AgAuCe$_{2}$Sn$_{2}$ (space group P3m1, #156); MACE-MPA-0 (machine-learned potential) (remark: without LO-TO splitting); highest optical phonon frequency at Γ: 149 1/cm
AlSe, sheet, +1% biaxial strain in its plane; rev-vdW-DF2 (remark: without LO-TO splitting); highest optical phonon frequency at Γ: 450 1/cm